Simulation summary

With r2SCAN+rVV10, we obtain for cubic Cs3InI4 (Im-3m, No. 229) a CBM effective mass of 0.41 m_0.
With r2SCAN+rVV10, we obtain for trigonal Zn2Sb(BO3)3 (P-3c1, No. 165) a CBM effective mass of 0.77 m_0.
Calculations on orthorhombic BN (Fmm2, No. 42) with r2SCAN+rVV10, without spin-orbit coupling, over all directions yield a CBM effective mass of 0.47 m_0.
With HSE06 with spin-orbit coupling where it matters, we obtain for monoclinic ScGa2RhO6 (P21/m, No. 11) (carriers: electrons) a CBM effective mass of 1.31 m_0.
Calculations on In3GaO6 (Ia-3) with HSE06 with spin-orbit coupling where it matters yield a CBM effective mass of 0.23 m_0.
With r2SCAN, we obtain for γ-Si3N4 (Fd-3m) a CBM effective mass of 0.40 m_0. When Si3N4 (amorphous) is measured, the electron mass is 0.5 m_e (film, approximate value).
With r2SCAN, we obtain for tetragonal SrSnF6 (P42/m, No. 84) a CBM effective mass of 0.70 m_0.
Calculations on Ca4Al6O13 (I-43m) with r2SCAN yield a CBM effective mass of 0.48 m_0.
Calculations on triclinic BaMg3Ga2Ge2O10Cl2 (P-1, No. 2) (carriers: electrons) with HSE06 with spin-orbit coupling where it matters, over all directions yield a CBM effective mass of 0.37 m_0.
With r2SCAN, without spin-orbit coupling, over all directions, we obtain for stillwellite-type BaBAsO5 a CBM effective mass of 0.55 m_0.
With r2SCAN, without spin-orbit coupling, over all directions, we obtain for monoclinic ZnBe4S5 (P21, No. 4) a CBM effective mass of 0.50 m_0.
Calculations on BiAlO3 (Pmc21) with r2SCAN, without spin-orbit coupling, over all directions yield a CBM effective mass of 0.36 m_0.
Calculations on triclinic HoSbO4 (P-1, No. 2) with r2SCAN+rVV10 yield a CBM effective mass of 0.50 m_0.
With HSE06 with spin-orbit coupling where it matters, over all directions, we obtain for Ga2Al5IrO12 (P-1) (carriers: electrons) a CBM effective mass of 0.38 m_0.
With r2SCAN+rVV10, we obtain for monoclinic AlGeAsO6 (Pc, No. 7) a CBM effective mass of 0.33 m_0.
With r2SCAN+rVV10, without spin-orbit coupling, over all directions, we obtain for cubic CaMgS2 (Fd-3m, No. 227) a CBM effective mass of 0.50 m_0.